Br₆CsInU [P3̄1c] by HSE06 => calculated least direct gap 2.57 eV
vanadium antimonate [P2₁/c] by HSE06 => calculated least direct gap 2.78 eV, calculated band gap with spin-orbit coupling 2.56 eV
Cl₄ORbV [C2] by HSE06 => calculated least direct gap 2.54 eV, calculated band gap with spin-orbit coupling 2.54 eV
α-chromium tetrafluoride [P4₂/mnm] by GW (G0W0@r2SCAN) => calculated least direct gap 3.86 eV, calculated band gap with spin-orbit coupling 3.85 eV, quasiparticle weight at valence top 0.72, quasiparticle weight at conduction bottom 0.71